Simulation summary

## MoS2, sheet, -1.2% biaxial strain in its plane
HSE06@PBE results
electron affinity: 3.71 eV

## Co9MoTa2 (R3m)
MACE-MPA-0 (machine-learned potential) results
elastic constant C44: 94.06 GPa